Ga2HfPd2 (Pmmn, #59)
functional: DFT (r2SCAN)
C_abs/V of a small sphere in water (400–700 nm): 18 μm²/μm³
C_abs/V of a small sphere in water (700–1350 nm): 5.5 μm²/μm³

AlGa3La2Zn4 (P-4m2, #115)
functional: DFT (r2SCAN)
C_abs/V of a small sphere in water (400–700 nm): 12 μm²/μm³
C_abs/V of a small sphere in water (700–1350 nm): 5.3 μm²/μm³

Au6Cu5Zn (Immm, #71)
functional: DFT (r2SCAN)
C_abs/V of a small sphere in water (400–700 nm): 30 μm²/μm³
C_abs/V of a small sphere in water (700–1350 nm): 0.99 μm²/μm³

Ga3Sn5 (Cmmm, #65)
functional: DFT (r2SCAN)
C_abs/V of a small sphere in water (400–700 nm): 4.0 μm²/μm³
C_abs/V of a small sphere in water (700–1350 nm): 1.4 μm²/μm³

RuTa2Ti (I4/mmm, #139)
functional: DFT (r2SCAN)
C_abs/V of a small sphere in water (400–700 nm): 11 μm²/μm³
C_abs/V of a small sphere in water (700–1350 nm): 4.7 μm²/μm³

GaLaPRh2 (P4/nmm, #129)
functional: DFT (r2SCAN)
C_abs/V of a small sphere in water (400–700 nm): 17 μm²/μm³
C_abs/V of a small sphere in water (700–1350 nm): 7.2 μm²/μm³

CaIr2NbTi (I-4m2, #119)
functional: DFT (r2SCAN)
C_abs/V of a small sphere in water (400–700 nm): 14 μm²/μm³
C_abs/V of a small sphere in water (700–1350 nm): 7.3 μm²/μm³

CuLa2Zn (P4/mmm, #123)
functional: DFT (r2SCAN)
C_abs/V of a small sphere in water (400–700 nm): 22 μm²/μm³
C_abs/V of a small sphere in water (700–1350 nm): 6.2 μm²/μm³

Ni3Pt (C2/m, #12)
functional: DFT (r2SCAN)
C_abs/V of a small sphere in water (400–700 nm): 14 μm²/μm³
C_abs/V of a small sphere in water (700–1350 nm): 3.3 μm²/μm³

Ga4La2Pt3Sn (P-4m2, #115)
functional: DFT (r2SCAN)
C_abs/V of a small sphere in water (400–700 nm): 18 μm²/μm³
C_abs/V of a small sphere in water (700–1350 nm): 6.1 μm²/μm³

Rh2RuSc4Sn (R-3m, #166)
functional: DFT (r2SCAN)
C_abs/V of a small sphere in water (400–700 nm): 17 μm²/μm³
C_abs/V of a small sphere in water (700–1350 nm): 7.4 μm²/μm³

La5NiZn4 (P4/mmm, #123)
functional: DFT (r2SCAN)
C_abs/V of a small sphere in water (400–700 nm): 19 μm²/μm³
C_abs/V of a small sphere in water (700–1350 nm): 5.5 μm²/μm³

CaRh2SiP (I4mm)
functional: DFT (r2SCAN)
C_abs/V of a small sphere in water (400–700 nm): 19 μm²/μm³
C_abs/V of a small sphere in water (700–1350 nm): 5.9 μm²/μm³

As3Au (Pmm2, #25)
functional: DFT (r2SCAN)
C_abs/V of a small sphere in water (400–700 nm): 8.7 μm²/μm³
C_abs/V of a small sphere in water (700–1350 nm): 3.5 μm²/μm³

HfNiSc (Pnma, #62)
functional: DFT (r2SCAN)
C_abs/V of a small sphere in water (400–700 nm): 13 μm²/μm³
C_abs/V of a small sphere in water (700–1350 nm): 5.2 μm²/μm³

C3N2V8 (C2/m, #12)
functional: DFT (r2SCAN)
C_abs/V of a small sphere in water (400–700 nm): 13 μm²/μm³
C_abs/V of a small sphere in water (700–1350 nm): 4.4 μm²/μm³

AlScZn (P-6m2, #187)
functional: DFT (r2SCAN)
C_abs/V of a small sphere in water (400–700 nm): 18 μm²/μm³
C_abs/V of a small sphere in water (700–1350 nm): 6.2 μm²/μm³

Nb2Rh9W (P4/mmm, #123)
functional: DFT (r2SCAN)
C_abs/V of a small sphere in water (400–700 nm): 5.7 μm²/μm³
C_abs/V of a small sphere in water (700–1350 nm): 2.3 μm²/μm³

CaSc(BO3)2 (R-3)
functional: DFT (r2SCAN)
C_abs/V of a small sphere in water (400–700 nm): 4.5 μm²/μm³
C_abs/V of a small sphere in water (700–1350 nm): 11 μm²/μm³

Ca2Pd2Au5In (P4/mbm)
functional: DFT (r2SCAN)
C_abs/V of a small sphere in water (400–700 nm): 25 μm²/μm³
C_abs/V of a small sphere in water (700–1350 nm): 3.4 μm²/μm³

Ge10Li8Sm7 (Cmmm, #65)
functional: DFT (r2SCAN)
C_abs/V of a small sphere in water (400–700 nm): 13 μm²/μm³
C_abs/V of a small sphere in water (700–1350 nm): 6.0 μm²/μm³

Zr3Mn2Ag (P4/mmm)
functional: DFT (r2SCAN)
C_abs/V of a small sphere in water (400–700 nm): 19 μm²/μm³
C_abs/V of a small sphere in water (700–1350 nm): 5.6 μm²/μm³

Ga4MgPt (Cmcm, #63)
functional: DFT (r2SCAN)
C_abs/V of a small sphere in water (400–700 nm): 10 μm²/μm³
C_abs/V of a small sphere in water (700–1350 nm): 3.3 μm²/μm³

VFeCoZn (F-43m)
functional: DFT (r2SCAN)
C_abs/V of a small sphere in water (400–700 nm): 9.2 μm²/μm³
C_abs/V of a small sphere in water (700–1350 nm): 3.9 μm²/μm³